When a free pair of neutral aluminum and xenon atoms (collision treated classically, repulsive wall only, lowest state found, as a function of relative translational energy) is calculated with scalar-relativistic PBE0 (remark: not checked against measurements), the momentum-transfer cross section (at 100 eV) is 4.48 Å², the momentum-transfer cross section (at 300 eV) is 2.49 Å², the momentum-transfer cross section (at 1000 eV) is 1.24 Å² and the momentum-transfer cross section (at 3000 eV) is 0.581 Å².
We ran scalar-relativistic CCSD(T) on an isolated pair of neutral Ru and Xe atoms (lowest electronic state found, classical scattering by the repulsive part of the potential, by centre-of-mass energy) (remark: not checked against measurements; less sure, as one determinant describes the pair poorly) and found that its momentum-transfer cross section (at 1000 eV) is 1.98 Å² and its momentum-transfer cross section (at 3000 eV) is 1.08 Å².
When a free pair of neutral argon and arsenic atoms (collision treated classically, repulsive wall only, lowest state found, as a function of relative translational energy) is calculated with scalar-relativistic r2SCAN (remark: not checked against measurements), the momentum-transfer cross section (at 100 eV) is 3.85 Å², the momentum-transfer cross section (at 300 eV) is 2.22 Å², the momentum-transfer cross section (at 1000 eV) is 1.08 Å² and the momentum-transfer cross section (at 3000 eV) is 0.526 Å².
When a free pair of neutral gallium and indium atoms (collision treated classically, repulsive wall only, lowest state found, as a function of relative translational energy) is calculated with scalar-relativistic MP2 (remark: not checked against measurements), the momentum-transfer cross section (at 100 eV) is 4.46 Å² and the momentum-transfer cross section (at 300 eV) is 2.89 Å².
We ran scalar-relativistic Hartree-Fock on a free pair of neutral gallium and krypton atoms (collision treated classically, repulsive wall only, lowest state found, as a function of relative translational energy) (remark: not checked against measurements) and found that its momentum-transfer cross section (at 100 eV) is 4.22 Å², its momentum-transfer cross section (at 300 eV) is 2.51 Å², its momentum-transfer cross section (at 1000 eV) is 1.39 Å² and its momentum-transfer cross section (at 3000 eV) is 0.723 Å².
We ran scalar-relativistic PBE0 on a free pair of neutral krypton and bismuth atoms (collision treated classically, repulsive wall only, lowest state found, as a function of relative translational energy) (remark: not checked against measurements) and found that its momentum-transfer cross section (at 100 eV) is 5.77 Å², its momentum-transfer cross section (at 300 eV) is 3.59 Å², its momentum-transfer cross section (at 1000 eV) is 2.02 Å² and its momentum-transfer cross section (at 3000 eV) is 1.10 Å².
When a free pair of neutral hydrogen and molybdenum atoms (collision treated classically, repulsive wall only, lowest state found, as a function of relative translational energy) is calculated with scalar-relativistic Hartree-Fock (remark: not checked against measurements), the momentum-transfer cross section (at 100 eV) is 1.10 Å², the momentum-transfer cross section (at 300 eV) is 0.516 Å², the momentum-transfer cross section (at 1000 eV) is 0.173 Å² and the momentum-transfer cross section (at 3000 eV) is 0.0544 Å².
When a free pair of neutral calcium and cesium atoms (collision treated classically, repulsive wall only, lowest state found, as a function of relative translational energy) is calculated with scalar-relativistic MP2 (remark: not checked against measurements; less sure, as one determinant describes the pair poorly), the momentum-transfer cross section (at 100 eV) is 5.31 Å², the momentum-transfer cross section (at 300 eV) is 3.06 Å², the momentum-transfer cross section (at 1000 eV) is 1.49 Å² and the momentum-transfer cross section (at 3000 eV) is 0.740 Å².
When a free pair of neutral cadmium and tantalum atoms (collision treated classically, repulsive wall only, lowest state found, as a function of relative translational energy) is calculated with scalar-relativistic PBE0 (remark: not checked against measurements), the momentum-transfer cross section (at 100 eV) is 5.30 Å², the momentum-transfer cross section (at 300 eV) is 3.42 Å², the momentum-transfer cross section (at 1000 eV) is 2.00 Å² and the momentum-transfer cross section (at 3000 eV) is 1.13 Å².
We ran scalar-relativistic Hartree-Fock on a free pair of neutral nitrogen and lead atoms (collision treated classically, repulsive wall only, lowest state found, as a function of relative translational energy) (remark: not checked against measurements) and found that its momentum-transfer cross section (at 100 eV) is 3.26 Å², its momentum-transfer cross section (at 300 eV) is 1.91 Å², its momentum-transfer cross section (at 1000 eV) is 0.962 Å² and its momentum-transfer cross section (at 3000 eV) is 0.454 Å².
When a free pair of neutral bromine and ruthenium atoms (collision treated classically, repulsive wall only, lowest state found, as a function of relative translational energy) is calculated with scalar-relativistic ωB97M-V (remark: not checked against measurements), the momentum-transfer cross section (at 100 eV) is 4.56 Å², the momentum-transfer cross section (at 300 eV) is 2.95 Å², the momentum-transfer cross section (at 1000 eV) is 1.61 Å² and the momentum-transfer cross section (at 3000 eV) is 0.843 Å².
We ran scalar-relativistic PBE0 on an isolated neutral Rh–Rh atom pair (collision treated classically, repulsive wall only, lowest state found, as a function of relative translational energy) (remark: not checked against measurements) and found that its momentum-transfer cross section (at 100 eV) is 4.56 Å², its momentum-transfer cross section (at 300 eV) is 3.04 Å², its momentum-transfer cross section (at 1000 eV) is 1.80 Å² and its momentum-transfer cross section (at 3000 eV) is 0.992 Å².
When a free pair of neutral titanium and silver atoms (collision treated classically, repulsive wall only, lowest state found, as a function of relative translational energy) is calculated with scalar-relativistic Hartree-Fock (remark: not checked against measurements), the momentum-transfer cross section (at 100 eV) is 4.12 Å², the momentum-transfer cross section (at 300 eV) is 2.51 Å², the momentum-transfer cross section (at 1000 eV) is 1.38 Å² and the momentum-transfer cross section (at 3000 eV) is 0.711 Å².
We ran scalar-relativistic r2SCAN on an isolated pair of neutral Ta and Pt atoms (lowest electronic state found, classical scattering by the repulsive part of the potential, by centre-of-mass energy) (remark: not checked against measurements) and found that its momentum-transfer cross section (at 100 eV) is 5.19 Å², its momentum-transfer cross section (at 300 eV) is 3.56 Å², its momentum-transfer cross section (at 1000 eV) is 2.17 Å² and its momentum-transfer cross section (at 3000 eV) is 1.29 Å².
We ran scalar-relativistic PBE0 on an isolated pair of neutral Nb and Hg atoms (lowest electronic state found, classical scattering by the repulsive part of the potential, by centre-of-mass energy) (remark: not checked against measurements) and found that its momentum-transfer cross section (at 100 eV) is 5.42 Å², its momentum-transfer cross section (at 300 eV) is 3.50 Å², its momentum-transfer cross section (at 1000 eV) is 2.03 Å² and its momentum-transfer cross section (at 3000 eV) is 1.13 Å².
We ran scalar-relativistic r2SCAN on an isolated pair of neutral O and Ga atoms (lowest electronic state found, classical scattering by the repulsive part of the potential, by centre-of-mass energy) (remark: not checked against measurements) and found that its momentum-transfer cross section (at 100 eV) is 2.34 Å², its momentum-transfer cross section (at 300 eV) is 1.33 Å², its momentum-transfer cross section (at 1000 eV) is 0.636 Å² and its momentum-transfer cross section (at 3000 eV) is 0.287 Å².
When an isolated pair of neutral Nb atoms (lowest electronic state found, classical scattering by the repulsive part of the potential, by centre-of-mass energy) is calculated with scalar-relativistic MP2 (remark: not checked against measurements; far from CCSD(T), as second order isn't enough), the momentum-transfer cross section (at 100 eV) is 4.40 Å², the momentum-transfer cross section (at 300 eV) is 2.99 Å² and the momentum-transfer cross section (at 1000 eV) is 1.71 Å².
We ran scalar-relativistic MP2 on a free pair of neutral boron and tantalum atoms (collision treated classically, repulsive wall only, lowest state found, as a function of relative translational energy) (remark: not checked against measurements; less sure, as one determinant describes the pair poorly) and found that its momentum-transfer cross section (at 100 eV) is 2.48 Å², its momentum-transfer cross section (at 300 eV) is 1.46 Å², its momentum-transfer cross section (at 1000 eV) is 0.703 Å² and its momentum-transfer cross section (at 3000 eV) is 0.321 Å².
We ran scalar-relativistic PBE0 on a free pair of neutral sulfur and lanthanum atoms (collision treated classically, repulsive wall only, lowest state found, as a function of relative translational energy) (remark: not checked against measurements) and found that its momentum-transfer cross section (at 100 eV) is 4.63 Å², its momentum-transfer cross section (at 300 eV) is 2.77 Å², its momentum-transfer cross section (at 1000 eV) is 1.36 Å² and its momentum-transfer cross section (at 3000 eV) is 0.656 Å².
We ran scalar-relativistic PBE0 on a free pair of neutral magnesium and antimony atoms (collision treated classically, repulsive wall only, lowest state found, as a function of relative translational energy) (remark: not checked against measurements) and found that its momentum-transfer cross section (at 100 eV) is 3.80 Å², its momentum-transfer cross section (at 300 eV) is 2.28 Å² and its momentum-transfer cross section (at 1000 eV) is 1.14 Å².
When an isolated pair of neutral Sn and Pb atoms (lowest electronic state found, classical scattering by the repulsive part of the potential, by centre-of-mass energy) is calculated with scalar-relativistic PBE0 (remark: not checked against measurements), the momentum-transfer cross section (at 100 eV) is 5.87 Å², the momentum-transfer cross section (at 300 eV) is 3.92 Å², the momentum-transfer cross section (at 1000 eV) is 2.29 Å² and the momentum-transfer cross section (at 3000 eV) is 1.28 Å².
When a free pair of neutral magnesium and osmium atoms (collision treated classically, repulsive wall only, lowest state found, as a function of relative translational energy) is calculated with scalar-relativistic r2SCAN (remark: not checked against measurements), the momentum-transfer cross section (at 100 eV) is 3.76 Å², the momentum-transfer cross section (at 300 eV) is 2.29 Å², the momentum-transfer cross section (at 1000 eV) is 1.18 Å² and the momentum-transfer cross section (at 3000 eV) is 0.592 Å².
When an isolated pair of neutral Ca and Rh atoms (lowest electronic state found, classical scattering by the repulsive part of the potential, by centre-of-mass energy) is calculated with scalar-relativistic MP2 (remark: not checked against measurements; less sure, as one determinant describes the pair poorly; far from CCSD(T), as second order isn't enough), the momentum-transfer cross section (at 100 eV) is 3.74 Å², the momentum-transfer cross section (at 300 eV) is 2.39 Å², the momentum-transfer cross section (at 1000 eV) is 1.33 Å² and the momentum-transfer cross section (at 3000 eV) is 0.665 Å².
When an isolated neutral Sn–Sn atom pair (collision treated classically, repulsive wall only, lowest state found, as a function of relative translational energy) is calculated with scalar-relativistic PBE0 (remark: not checked against measurements), the momentum-transfer cross section (at 100 eV) is 5.43 Å², the momentum-transfer cross section (at 300 eV) is 3.59 Å², the momentum-transfer cross section (at 1000 eV) is 2.05 Å² and the momentum-transfer cross section (at 3000 eV) is 1.11 Å².
When a free pair of neutral carbon and sulfur atoms (collision treated classically, repulsive wall only, lowest state found, as a function of relative translational energy) is calculated with scalar-relativistic MP2 (remark: not checked against measurements), the momentum-transfer cross section (at 100 eV) is 1.96 Å², the momentum-transfer cross section (at 300 eV) is 1.00 Å² and the momentum-transfer cross section (at 1000 eV) is 0.407 Å².
We ran scalar-relativistic CCSD(T) on a free pair of neutral fluorine and vanadium atoms (collision treated classically, repulsive wall only, lowest state found, as a function of relative translational energy) (remark: not checked against measurements) and found that its momentum-transfer cross section (at 100 eV) is 2.16 Å², its momentum-transfer cross section (at 300 eV) is 1.25 Å² and its momentum-transfer cross section (at 1000 eV) is 0.617 Å².
When an isolated pair of neutral Ne and Cs atoms (lowest electronic state found, classical scattering by the repulsive part of the potential, by centre-of-mass energy) is calculated with scalar-relativistic MP2 (remark: not checked against measurements), the momentum-transfer cross section (at 100 eV) is 3.63 Å², the momentum-transfer cross section (at 300 eV) is 2.16 Å² and the momentum-transfer cross section (at 1000 eV) is 1.07 Å².
When a free pair of neutral vanadium and copper atoms (collision treated classically, repulsive wall only, lowest state found, as a function of relative translational energy) is calculated with scalar-relativistic r2SCAN (remark: not checked against measurements), the momentum-transfer cross section (at 100 eV) is 3.18 Å², the momentum-transfer cross section (at 300 eV) is 1.94 Å², the momentum-transfer cross section (at 1000 eV) is 1.04 Å² and the momentum-transfer cross section (at 3000 eV) is 0.542 Å².
We ran scalar-relativistic LDA on a free pair of neutral krypton and platinum atoms (collision treated classically, repulsive wall only, lowest state found, as a function of relative translational energy) (remark: not checked against measurements) and found that its momentum-transfer cross section (at 100 eV) is 4.91 Å², its momentum-transfer cross section (at 300 eV) is 3.24 Å², its momentum-transfer cross section (at 1000 eV) is 1.87 Å² and its momentum-transfer cross section (at 3000 eV) is 1.03 Å².
When a free pair of neutral oxygen and cesium atoms (collision treated classically, repulsive wall only, lowest state found, as a function of relative translational energy) is calculated with scalar-relativistic Hartree-Fock (remark: not checked against measurements), the momentum-transfer cross section (at 100 eV) is 3.22 Å², the momentum-transfer cross section (at 300 eV) is 1.96 Å², the momentum-transfer cross section (at 1000 eV) is 0.941 Å² and the momentum-transfer cross section (at 3000 eV) is 0.430 Å².
When a free pair of neutral scandium and palladium atoms (collision treated classically, repulsive wall only, lowest state found, as a function of relative translational energy) is calculated with scalar-relativistic r2SCAN (remark: not checked against measurements), the momentum-transfer cross section (at 100 eV) is 3.79 Å², the momentum-transfer cross section (at 300 eV) is 2.41 Å², the momentum-transfer cross section (at 1000 eV) is 1.35 Å² and the momentum-transfer cross section (at 3000 eV) is 0.688 Å².
We ran scalar-relativistic PBE0 on a free pair of neutral fluorine and titanium atoms (collision treated classically, repulsive wall only, lowest state found, as a function of relative translational energy) (remark: not checked against measurements) and found that its momentum-transfer cross section (at 100 eV) is 2.15 Å², its momentum-transfer cross section (at 300 eV) is 1.25 Å², its momentum-transfer cross section (at 1000 eV) is 0.614 Å² and its momentum-transfer cross section (at 3000 eV) is 0.255 Å².